Computed values

1. Ba3 Ge4 Ni4 (space group Immm): r²SCAN bare conduction-electron plasma energy E_p 2.75 eV, minimum Drude plasma frequency over polarization directions 2.08 eV, lowest bulk plasmon energy 11.58 eV, −Re(ε)/Im(ε) at a wavelength of 633 nm 0.19, solar absorptance α_s (opaque) 46 %, fraction of daylight transmitted by a 10-nm-thick film 39 %
2. ErNi2B2 (space group C2/c): r²SCAN bare conduction-electron plasma energy E_p 3.52 eV, minimum Drude plasma frequency over polarization directions 2.68 eV, lowest bulk plasmon energy 17.12 eV, −Re(ε)/Im(ε) at a wavelength of 633 nm 0.08, solar absorptance α_s (opaque) 44 %, fraction of daylight transmitted by a 10-nm-thick film 29 %
3. Ba1 Bi1 Pd2 Sn1 (space group P2_1/m): r2SCAN+rVV10 bare conduction-electron plasma energy E_p 3.94 eV, minimum Drude plasma frequency over polarization directions 2.48 eV, lowest bulk plasmon energy 11.23 eV, −Re(ε)/Im(ε) at a wavelength of 633 nm 0.50, solar absorptance α_s (opaque) 42 %, fraction of daylight transmitted by a 10-nm-thick film 40 %
4. SrNi2Pt (space group R-3m): r²SCAN bare conduction-electron plasma energy E_p 3.60 eV, minimum Drude plasma frequency over polarization directions 1.92 eV, lowest bulk plasmon energy 7.12 eV, −Re(ε)/Im(ε) at a wavelength of 633 nm 0.23, solar absorptance α_s (opaque) 44 %, fraction of daylight transmitted by a 10-nm-thick film 38 %
5. Ga1 Pt4 Sc2 Si3 (space group P-4m2): r²SCAN bare conduction-electron plasma energy E_p 4.13 eV, lowest bulk plasmon energy 18.73 eV, solar absorptance α_s (opaque) 46 %, fraction of daylight transmitted by a 10-nm-thick film 33 %, width of the hyperbolic frequency range 0.00 eV, avg. Im ε_inter for λ from 800 to 2500 nm 24
6. Ni1 Pt1 Te2 (space group P3m1): r2SCAN+rVV10 bare conduction-electron plasma energy E_p 4.81 eV, minimum Drude plasma frequency over polarization directions 3.34 eV, lowest bulk plasmon energy 17.78 eV, −Re(ε)/Im(ε) at a wavelength of 633 nm 0.25, solar absorptance α_s (opaque) 44 %, fraction of daylight transmitted by a 10-nm-thick film 35 %
7. Ga2 Pt1 Rh1 Sr1 (space group I-4m2): r²SCAN bare conduction-electron plasma energy E_p 4.36 eV, minimum Drude plasma frequency over polarization directions 3.77 eV, lowest bulk plasmon energy 13.54 eV, −Re(ε)/Im(ε) at a wavelength of 633 nm 0.16, solar absorptance α_s (opaque) 41 %, fraction of daylight transmitted by a 10-nm-thick film 27 %
8. In3 Pd1 Pt2 Y3 (space group P-62m): r²SCAN bare conduction-electron plasma energy E_p 4.03 eV, minimum Drude plasma frequency over polarization directions 3.13 eV, solar absorptance α_s (opaque) 46 %, fraction of daylight transmitted by a 10-nm-thick film 24 %, avg. Im ε_inter for λ from 800 to 2500 nm 23